{"formula": "Ir_i in amorphous Y2Si2O7", "case": "E_F at midgap", "xc": "HSE06 on r2SCAN geometries", "remark": "not checked against measurements; a learned potential made the glass", "lowest-energy charge state [e]": 1}
{"formula": "perovskite SrTiO3 with 4 Ca for Sr in 8 formula units", "case": "one quasi-random cell, (111) film at +2% biaxial strain, space group P1, pseudocubic axes a ≤ b ≤ c", "xc": "LDA", "remark": "not checked against measurements", "length of lattice vector a [Å]": 3.841, "b lattice parameter [Å]": 3.853, "unit-cell edge length c [Å]": 3.884, "formula unit volume V_fu [Å3]": 57.45}
{"formula": "amorphous 1:4:1 indium-gallium-zinc oxide", "case": "O atom (bonded to 1 In and 2 Ga at 1.83 to 2.23 Å), pristine, quenched model 8", "xc": "r2SCAN", "remark": "such values missed their lab check; a learned potential made the glass", "¹⁷O quadrupole coupling constant (C_Q) [MHz]": 5.60, "quadrupolar asymmetry parameter η_Q": 0.30}
{"formula": "amorphous In-Zn mixed oxide with a molar In-to-Zn ratio of 1:2", "case": "Zn atom (bonded to 4 O; to 5 O without the defect; 3.26 Å from the defect) at an O vacancy (charge +2; the missing O was bonded to 2 In and 2 Zn; nearest metals In at 2.4 Å, In at 2.4 Å, Zn at 2.5 Å, Zn at 2.5 Å and Zn at 2.8 Å)", "xc": "LAK on r2SCAN geometries", "remark": "such values missed their lab check; a learned potential made the glass; includes a lasting rearrangement of the glass", "nuclear quadrupole coupling constant C_Q of ⁶⁷Zn [MHz]": 14.6}
{"formula": "(110) surface of α-PdCl2", "case": "reaction Pd(N2H4)* + 2 Cl* → Pd vacancy + PdCl2(N2H4)(g) at a top Pd atom (originally bonded to 4 Cl), A = 1.55 nm² per surface cell", "xc": "HSE06-D3(BJ)//r2SCAN+rVV10", "remark": "not checked against measurements", "desorption energy (E_des) of the etch product [eV]": 4.13}
{"formula": "GeSe glass", "case": "reaction Ge-Ge + HF → Ge-F + H-Ge of one molecule with one Ge-Ge bond, avg. over 3 typical bond sites", "xc": "PBE0-D3(BJ) on r2SCAN+rVV10 geometries", "remark": "the same calculation in r2SCAN+rVV10 missed its lab check on reaction energies; a learned potential made the glass; many such bonds gave no path", "reaction energy ΔE referenced to the isolated molecule and the bare glass, negative if favorable [eV]": 0.45}
{"formula": "fluorinated α-Al2O3(0001) with 10.2×10¹⁴ F/cm²", "case": "ligand transfer F* + BCl3 → Cl* + BFCl2, which hands Cl to a top Al atom (originally bonded to 2 O and 2 F; already with 1 Cl in place of as many F), A = 1.37 nm² per surface cell", "xc": "r2SCAN+rVV10", "remark": "the starting surface has a lower form", "bond length of the newly formed Cl–Al bond in the product state [Å]": 2.23}
{"formula": "RhH(CO)4* dissociation to RhH(CO)3* + CO* on CO-precovered Rh(111) (7.9 CO nm⁻²)", "case": "lateral cell area: 1.01 nm²", "xc": "harmonic transition-state theory on optB88-vdW//rev-vdW-DF2", "remark": "the same calculation in rev-vdW-DF2 missed its lab check on clean surfaces' barriers; the saddle has no imaginary mode on a rigid slab; may be too fast, as any rise to the separated fragments isn't counted", "log10 of the unblocked reaction probability per gas-surface encounter at 300 °C (no blocking by the layer)": 0.0}
{"formula": "nitrogen transfer to the surface (HCN* → CH* + N*) on tetragonal WSi2(112) with Si termination and an initial N adatom density of 12.1 nm⁻²", "case": "lateral cell area: 1.24 nm²", "xc": "optB88-vdW//rev-vdW-DF2", "remark": "the same calculation in rev-vdW-DF2 missed its lab check on clean surfaces' barriers; the surface itself rearranges; the layer rearranges into a lower form than its reference; the layer has a lower arrangement that the search missed; the barrier may be too high, as the path starts above the reactants' lowest state; the saddle has no imaginary mode on a rigid slab; counts from the reactant's rearranged layer; the top may be too high, as its layer is in a higher form than the reactant's; may include a further rebuilding of the surface; a lower path, on which other bonds change too, may exist; the barrier may be too low, as DFT didn't follow the whole path", "forward activation barrier from the adsorbed reactant [eV]": 1.80}
{"formula": "amorphous In-Ga oxide (In:Ga = 1:2)", "case": "O atom (bonded to 1 In and 2 Ga; 3.35 Å from the defect) at interstitial H (charge +1; as a hydroxyl; nearest metals Ga at 2.4 Å, In at 2.8 Å, Ga at 2.8 Å, In at 3.0 Å and Ga at 3.1 Å)", "xc": "r2SCAN", "remark": "such values missed their lab check; a learned potential made the glass", "¹⁷O quadrupole coupling constant (C_Q) [MHz]": 5.12, "quadrupolar asymmetry parameter η_Q": 0.41}
{"formula": "Ba_i in amorphous Si2N2O", "case": "charge state 0, ground-state site in each structural model, averaged over models", "xc": "r2SCAN", "remark": "this method missed its lab check; a learned potential made the glass; the guest binds to a flaw of the glass in some cells", "distance from Ba to its nearest neighbor [Å]": 2.56}
{"formula": "NH2 on a clean Ge(111) slab with a (2×2) adatom–rest-atom structure", "case": "intact molecule, surface coverage 0.60 nm^-2", "xc": "HSE06-D3//r2SCAN+rVV10", "remark": "the same calculation in r2SCAN+rVV10 missed its lab check; the gap nearly closes, so it's sensitive to the cell and method; at best metastable, as a reacted form is lower in r2SCAN+rVV10", "E_ads (negative for stable adsorption) [eV]": -2.74}